Calculated properties

At the HSE06 level, CaEuFe4Si4 in Cmmm (-2% biaxial strain in the (010) plane) shows a magnetic moment of 1.82 μB per atom. According to LDA, Ge2Ni2U in I4/mmm, tetragonal (+1% (100) biaxial strain) has a magnetic moment of 0.00 μB per atom. At the TPSS level, Ac2KOsSe6 in Fm-3m, cubic shows a magnetic moment of 0.28 μB per atom. At the HSE06 level, InNiSe8V4 in F-43m, cubic (remark: doubtful) shows a magnetic moment of 0.36 μB per atom. At the vdW-DF-cx level, BaMn2Pb2 in I4/mmm, tetragonal (constrained to the BaMn2Sn2 lattice) shows a magnetic moment of 0.00 μB per atom. According to r2SCAN, FeNi9Cu2 in P4/mmm (-1.2% uniaxial strain along [001]) has a magnetic moment of 0.72 μB per atom. According to PBEsol, GdOH in R-3m has a magnetic moment of 2.33 μB per atom. At the LDA level, UNI in P4/nmm shows a magnetic moment of 0.67 μB per atom.